First-principles data

Compound, Space group, Method, Remark, Result
YGa2Ge, P4/mmm, DFT (r2SCAN), -, elastic tensor component C11 119 GPa; elastic tensor component C12 57.3 GPa; elastic tensor component C13 53.4 GPa; elastic tensor component C33 116 GPa; elastic tensor component C44 38.1 GPa; elastic tensor component C66 27.3 GPa
rubidium potassium iridium fluoride Rb2KIrF6, "C2/m, No. 12", DFT (r2SCAN), -, mean Bader atomic volume of rubidium 26.5 Å3; mean Bader atomic volume of potassium 17.7 Å3; mean Bader atomic volume of iridium 13.8 Å3; mean Bader atomic volume of fluorine 15.6 Å3
CaMg2Pt2, P4/mbm, DFT (r2SCAN), -, ε2^inter(0.5 eV) 45; ε2^inter(0.75 eV) 31; ε2^inter(1 eV) 19; ε2^inter(1.25 eV) 21; ε2^inter(1.5 eV) 24; ε2^inter(2 eV) 12
tetragonal spinel copper manganite, -, r2SCAN+U, -, ε2^inter(0.5 eV) 13; ε2^inter(0.75 eV) 9.3; ε2^inter(1 eV) 7.4; ε2^inter(1.25 eV) 7.0; ε2^inter(1.5 eV) 10; ε2^inter(2 eV) 5.8
C30H18CuN2O8Re2S10, "P-1, No. 2", r2SCAN+rVV10, -, heat of formation -0.15 eV/atom
Y6As2TeSe3, C2/m, r2SCAN+rVV10, -, "Y 4d orbital occupancy per atom 2.1; As 4s orbital occupancy per atom 1.5; arsenic 4s band centre (filled states only, Fermi level at zero) -11.62 eV; As 4p orbital occupancy per atom 3.9; arsenic 4p band centre (filled states only, Fermi level at zero) -3.49 eV; Te 5s orbital occupancy per atom 1.6"
magnesium hafnium niobium nitride Mg2HfNbN4, "P2/m, No. 10", DFT (r2SCAN), -, real relative permittivity (n² − k²) at 633 nm 4.1; ε″(633 nm) 0.55
LiLa(CN2)2, "P21/m, No. 11", DFT (r2SCAN), -, r2SCAN band gap without spin-orbit coupling 3.51 eV
V3S4 (trivanadium tetrasulfide), "C2/m, No. 12", hybrid DFT (HSE06), -, smallest eigenvalue of the electron effective-mass tensor 0.35 m₀; electron effective mass along the heaviest direction 1.7 m₀; density-of-states mass of conduction electrons 1.4 m₀; NC (300 K) 4e+19 cm⁻³; hole effective mass mp* 0.42 m₀; mh* in the lightest direction 0.19 m₀
yttrium rhodium germanide YRh2Ge, "P63/mmc, No. 194", DFT (r2SCAN), -, ε2^inter(0.5 eV) 76; ε2^inter(0.75 eV) 72; ε2^inter(1 eV) 41; ε2^inter(1.25 eV) 34; ε2^inter(1.5 eV) 28; ε2^inter(2 eV) 21
Hf4N3, I4/mmm, DFT (r2SCAN), "metallic, and in good metals electrons carry most of the heat", Wiedemann–Franz estimate of κe at T = 300 K 16 W/m-K; Pugh ratio (K/G) 2.32; longitudinal speed of sound 5.25 km s⁻¹; transverse sound velocity 2.75 km s⁻¹; mean sound speed 3.07 km s⁻¹; ΘD 387 K; minimum lattice thermal conductivity 1.1 W/m-K
Cu6AmO8Cl, "Fm-3m, No. 225", r2SCAN+U, -, L* 54; CIELAB red-green coordinate a* 1; yellowness (b*) -1; colour coordinate C* (CIELAB) 1
titanium niobium germanide Ti2NbGe2, "P4/mbm, No. 127", DFT (r2SCAN), -, ε2^inter(0.5 eV) 51; ε2^inter(0.75 eV) 35; ε2^inter(1 eV) 36; ε2^inter(1.25 eV) 30; ε2^inter(1.5 eV) 25; ε2^inter(2 eV) 20
intermetallic Fe4Co3Ir, "P4/mmm, No. 123", DFT (r2SCAN), -, magnetic moment 2.36 μB per atom
Li3NbO4 (trilithium niobate), "C2/m, No. 12", r2SCAN shifted to the HSE06 gap, -, long-wavelength index of refraction 2.02; electronic part of the relative permittivity (εel) 4.09; n(589 nm) 2.08; zero-frequency electronic birefringence Δn(0) 0.260; 589 nm birefringence 0.289; reciprocal dispersive power 27
LiAuF4 (lithium tetrafluoroaurate), "C2/c, No. 15", DFT (r2SCAN), -, mean Bader atomic volume of lithium 3.0 Å3; mean Bader atomic volume of gold 17.4 Å3; mean Bader atomic volume of fluorine 14.1 Å3